Computed values

At the PET-OMat-S (machine-learned potential) level, w-boron nitride shows a wavenumber of the lowest-lying optical phonon at the Brillouin zone centre (negative if imaginary) of 457.7 cm⁻¹.

According to PBE, orthorhombic PdPtGeSi (space group Pmn2$_1$) has a volume of 16.1 A^3/atom.

According to LAK, a 2D sheet of Zn$_2$NCl (remark: doubtful) has a conduction band minimum below the vacuum level of 3.31 eV.

According to LDA, tetragonal TaBiSn$_2$O$_6$ (space group I4/m) has a volume of 14.1 A^3/atom.